First-principles data

| Compound | Space group | Case | Functional | Remark | Result |
|---|---|---|---|---|---|
| GeSi2O6 | C2, no. 5 | +1.5% shear deformation between [010] and [100] | r2SCAN | - | computed direct gap E_g,dir 5.560 eV |
| tungsten triselenide (WSe3) | P4/ncc, no. 130 | - | PBEsol | without LO-TO splitting | highest Γ-point phonon frequency 344 cm-1 |